DFT results

formula, symmetry, method, me* [m_0]
Br2 O15 S4, P1, r2SCAN+rVV10, 1.50
Fe3 Ir1 O12 Sr4, P4/m, r2SCAN+U, 0.91
H5 N1 O7 S2, P2_1/c, r2SCAN+rVV10, 0.62
Ce2 K3 Na1 O6, C2/m, r2SCAN, 25.00
O8 Re1 Sm3, P2_1/c, r2SCAN, 2.80
P1 Si1 Zn1, C2/m, r2SCAN, 0.30
NaCl-type SrS, -, r2SCAN+rVV10, 0.42
Rb2 S2 Se1 Zr1, Cmcm, r2SCAN+rVV10, 0.81